Simulation summary

1. (112̄0) GaAl₂PAs₂ surface in P3m1, trigonal, 4.0 Å thin film: PBE+D3(BJ) VBM depth below vacuum 5.6 eV
2. GaNbO4 in Cmmm, (010) surface, 6.7 Å film: HSE06@PBE VBM depth below vacuum 8.5 eV
3. (010) GaAl₂P₂As surface in Imm2, orthorhombic, 5.9 Å thin film: DFT-PBE VBM depth below vacuum 5.3 eV
4. (112̄0) BaCa₂Sb₂ surface in P3̄m1, trigonal, 7.6 Å thin film: DFT-PBEsol VBM depth below vacuum 3.3 eV
5. rhombohedral boron nitride, two-dimensional structure, 1-layer slab: rev-vdW-DF2 VBM depth below vacuum 6.0 eV
6. (112̄0) Hg₂SSe surface in P3m1, trigonal, 6.5 Å thin film: PBEsol+D3 VBM depth below vacuum 5.7 eV
7. (112̄0) CGeSi₆ surface in P3m1, trigonal, 9.2 Å thin film: DFT-PBEsol VBM depth below vacuum 4.8 eV
8. tin monoxide in Pmn2₁, orthorhombic, two-dimensional structure, 1-layer slab: r²SCAN+rVV10 VBM depth below vacuum 5.7 eV [observed: SnO (P4/nmm): ionisation energy 4.65 eV (film, p-type, measured in air, photoelectron spectroscopy in air)]
9. (001) wolframite-type scandium tantalate surface, 10.1 Å thin film: DFT (LDA) VBM depth below vacuum 7.0 eV
10. (0001) scandium oxide surface in R3̄c, rhombohedral, 9.6 Å thin film: DFT-r2SCAN VBM depth below vacuum 8.4 eV
11. (010) Al₂AsP surface in Pmc2₁, orthorhombic, 6.8 Å thin film: HSE06@PBE VBM depth below vacuum 5.8 eV
12. SbAsP₂ in P1, triclinic, two-dimensional structure, 1-layer slab: PBE+D3(BJ) (remark: doubtful) VBM depth below vacuum 3.8 eV
13. CdI2-type tin diselenide, two-dimensional structure, layer count 2: PBE+rVV10L VBM depth below vacuum 6.0 eV
14. (010) tantalum pentoxide surface in Pmmn, orthorhombic, 6.5 Å thin film: DFT-PBEsol VBM depth below vacuum 5.6 eV
15. (100) BaFe₂PAs surface in I4mm, tetragonal, 3.8 Å thin film: DFT-PBEsol (remark: doubtful) VBM depth below vacuum 4.4 eV
16. (001) γ-lithium aluminate surface, 6.3 Å thin film: PW91 VBM depth below vacuum 6.4 eV